Simulation summary

NaCl-type BaO was studied in an optimally tuned hybrid (PBE-based), where its tuned share of exact exchange at short range equals 22.9 % and its spread of the Wannier function that it's tuned on equals 1.79 Å². Bi₆TeO₁₂ (#148) was studied in an optimally tuned hybrid (PBE-based), where its tuned share of exact exchange at short range equals 20.7 % and its spread of the Wannier function that it's tuned on equals 1.20 Å².